DFT results

| crystal | symmetry | case | theory | remark | E$_f$ [eV per atom] | measured |
|---|---|---|---|---|---|---|
| Li3Co3AgO6 | P1 | - | PBE+U | - | -1.46 | - |
| Ni$_3$Cu$_3$Sb$_2$ | Pmm2 | - | LAK | doubtful: it includes the strain energy of another functional's geometry | 0.10 | - |
| AgLiTcCl$_6$ | R3 | - | LDA | - | -1.03 | - |
| Ti$_2$NiSi | I$\bar{4}$m2 | - | PET-OMat-S (machine-learned potential) | - | -0.49 | - |
| fluorite-type titanium hydride | - | - | SevenNet-0 (machine-learned potential) | - | -0.53 | formation enthalpy = -144 kJ/mol (cubic, 298 K) |
| NbTiC$_2$ | P4/mmm | - | PET-MAD-S 1.6 (machine-learned potential) | - | -0.90 | - |
| Ba$_2$TiSnO$_6$ | P4/mmm | - | r2SCAN | doubtful: it includes the strain energy of another functional's geometry | -2.95 | - |
| ordered BaZr$_{0.5}$Ti$_{0.5}$O$_3$ | P4/mmm | - | SevenNet-0 (machine-learned potential) | - | -3.19 | - |
| Ga$_3$P$_2$As | I$\bar{4}$m2 | - | MACE-MPA-0 (machine-learned potential) | - | -0.40 | - |
| Mg2SSe | P3m1 | - | PBE | - | -1.34 | - |
| ScIn3O6 | Cm | - | r2SCAN | - | -2.29 | - |
| ordered Sn$_{0.125}$Si$_{0.375}$Ge$_{0.5}$ | P3m1 | - | PBEsol | - | 0.07 | - |
| ordered SrHf$_{0.5}$Zr$_{0.5}$O$_3$ | P4/m | - | PBE | - | -3.35 | - |
| MnCoGe | P6$_3$/mmc | - | PBEsol | - | -0.21 | - |
| ordered Hf$_{0.75}$Ti$_{0.25}$O$_2$ | P$\bar{4}$m2 | - | r2SCAN | doubtful: it includes the strain energy of another functional's geometry | -3.68 | - |
| ordered InP$_{0.25}$As$_{0.5}$Sb$_{0.25}$ | P3m1 | ordering with P3m1 symmetry, 10% of pairs unlike | PBE | doubtful: it includes the strain energy of another functional's geometry | -0.18 | - |
| AgZn3SbO6 | R-3c | - | PW91 | doubtful: it includes the strain energy of another functional's geometry | -1.07 | - |
| AgIn$_2$ | I4/mmm | - | RPBE | doubtful: it includes the strain energy of another functional's geometry | 0.04 | - |
| indium monoselenide | R3m | - | SevenNet-l3i5+D3(BJ) (machine-learned potential) | - | -0.49 | formation enthalpy = -118 kJ/mol (rhombohedral, 298 K) |
| Hg$_2$ZnTe$_3$ | C2 | - | PBE+D3(BJ) | - | -0.15 | - |
| Li$_2$CuN | P3m1 | - | PBE | doubtful: it includes the strain energy of another functional's geometry | -0.13 | - |
| Sc$_3$InYN$_5$ | I4mm | - | LDA | doubtful: it includes the strain energy of another functional's geometry | -1.81 | - |
| Sn$_2$GePb$_7$ | Imm2 | - | LDA | - | 0.19 | - |
| BiSbS$_2$ | P3m1 | - | PBE+D3(BJ) | - | -0.35 | - |
| ordered Li$_3$OCl$_{0.5}$Br$_{0.5}$ | P4/mmm | - | LDA | - | -1.97 | - |
| β′-TiNi$_2$Al | - | - | PET-OMat-S (machine-learned potential) | - | -0.63 | - |
| GeBiInTe$_4$ | - | 2D sheet | rev-vdW-DF2 | - | -0.15 | - |
| K3Ag3Bi2 | P-6m2 | - | PET-OMat-S (machine-learned potential) | - | 0.00 | - |
| 15R-ZnS | R3m | - | PBE | - | -0.80 | ZnS (phase not stated): formation enthalpy = -202.9 kJ/mol (298 K) |
| ordered Rb$_{0.5}$Na$_{0.5}$O$_4$Br | R3m | - | PBEsol+D3(BJ) | doubtful: it includes the strain energy of another functional's geometry | -0.31 | - |
| PbSnS3 | R3m | - | PET-OMat-S (machine-learned potential) | - | -0.35 | - |
| B2 TiZn | - | initial structure: CsCl type | PW91 | - | -0.19 | - |